Computed values

With PBE0-D4//rev-vdW-DF2, we obtain for the sublimation Al3(C6H18PSi2)3H6(s) → Al3(C6H18PSi2)3H6(g) (C6H18PSi2 has SMILES C[Si](C)(C)[P-][Si](C)(C)C) (molecular crystal, space group P63) (remark: the same calculation in rev-vdW-DF2 missed its lab check on differences between like compounds) a magnitude of the static lattice energy (vibrations neglected) of 143.1 kJ/mol, an enthalpy of sublimation at 298 K of 139.1 kJ/mol and a DFT-D4 dispersion term in the electronic sublimation energy of 159.8 kJ/mol.

Calculations on Be on C's site next to interstitial H in C (Fd-3m) (net spin 1 μB at charge 0 and 0 μB at charge -1) with HISS (remark: such values missed their lab check) yield a luminescence band width at 0 K for capture of an electron by the defect with charge 0 of 0.56 eV and a 0 K emission peak width (FWHM) for capture of a VBM hole by the -1 charge state of 0.44 eV.